Computed values

formula; space group; case; method; remark; conduction-band effective mass [mₑ]; experimental value
ScAgSe2; P3m1; -; hybrid DFT (HSE06); -; 0.85; -
C5H13O3P; P21/c; at 1 GPa; rMS-RPBEl; doubtful; 1.70; -
IrNaS2; P-3m1; -; vdW-DF-cx; -; 0.38; -
BeMnSe2; I-42d; -; DFT (PBEsol); doubtful: two programs disagree under PBEsol; 2.14; -
LiRbCsSb; P21/m; -; DFT (PBEsol); -; 0.17; -
InSiTe3; -; ultrathin sheet; GLLB-SC; -; 0.35; -
HgCdBeSe3; P3m1; -; DFT (PBEsol); doubtful: the gap is so narrow that the bands may be inverted; 0.04; -
MnC18N5H16O4; P-1; +1.5% uniaxial strain along [001]; rVV10; doubtful: the cell isn't fully relaxed; 3.06; -
NaClF; I4/mmm; -1.6% biaxial strain in the (110) plane; DFT (r2SCAN); -; 1.07; -
BeCN2; I-42d; -; DFT (PBEsol); -; 0.93; -
wolframite NbInO4; -; -; DFT (r2SCAN); doubtful; 1.16; -
CdCs2GeO4; I-4; -; DFT (r2SCAN); -; 0.38; -
SrPtH4; Immm; -; r²SCAN-L; -; 0.31; -
C18H8N4O2; C2/m; +1% uniaxial strain along [100]; rVV10; doubtful; 1.32; -
M-Nb2O5; I4/mmm; -2% uniaxial strain along [110]; r²SCAN+SOC; -; 0.54; unstrained Nb2O5 (phase not stated): electron mass 3 m_e (density-of-states)
Mg4HgSe2Te3; R3m; +1.6% uniaxial strain along [11-20]; AM05; -; 0.13; -
LaSc3S6; Imm2; -; DFT (PBEsol); -; 0.60; -
Al4HgSb4Te; R3m; -; DFT (PBEsol); -; 0.07; -
SiGe5N8; Pm; -; DFT (PBEsol); -; 0.28; -
rhombohedral FeBiO3; -; +5.4% shear strain between [1-100] and [11-20]; DFT (r2SCAN); -; 3.83; -
Cu2KRb3Sb2; Pm; -; AM05; -; 0.27; -
Zn2BePbS4; P3m1; -; DFT (r2SCAN); -; 1.17; -
β-WO3; Pbcn; +1.2% uniaxial strain along [001]; hybrid DFT (HSE06); doubtful; 0.40; unstrained WO3 (P21/c): electron mass 0.9 m_e (298 K, approximate value)
In2Ba3O6; I4/mmm; -; optB88-vdW; -; 0.30; -